Simulation summary

monoclinic ZrO2 (P21/c), Hf on Zr's site next to interstitial O, charge +1, spin 1/2, about C1 symmetry, nucleus: Zr with 7 O at 2.07 to 2.27 Å, 3.23 Å from the atom with the most spin | PBEsol on HSE06 geometries (remark: this charge is never the stable one) | ⁹¹Zr nuclear quadrupole coupling constant (NQCC) -14.6 MHz | Voronoi spin population of the atom 0.001 electrons